Computed values

AlCl2I(ads) → AlClI(ads) + Cl(ads) on RhAl(110) with mixed Al/Rh termination was studied in harmonic transition-state theory on r2SCAN+rVV10//rev-vdW-DF2 (remark: the same calculation in rev-vdW-DF2 missed its lab check on barriers; a pose with a barely broken bond is lower; the saddle has no imaginary mode on a rigid slab), where its 200 °C forward rate constant, log10(k/s⁻¹) equals 12.4, its 300 °C forward rate constant, log10(k/s⁻¹) equals 12.4, its 400 °C forward rate constant, log10(k/s⁻¹) equals 12.4 and its log10 of the reverse rate coefficient in s⁻¹ per surface site at 300 °C, for unit coverages of the reacting species equals 12.4. the reaction MoO2I* → MoOI* + O* on Si-terminated Mo3Si(110) was studied in harmonic transition-state theory on rev-vdW-DF2 (remark: this method missed its lab check on barriers), where its 200 °C forward rate constant, log10(k/s⁻¹) equals 4.6, its 300 °C forward rate constant, log10(k/s⁻¹) equals 6.0, its 400 °C forward rate constant, log10(k/s⁻¹) equals 7.1 and its log10 of the reverse rate coefficient in s⁻¹ per surface site at 300 °C, for unit coverages of the reacting species equals 7.7.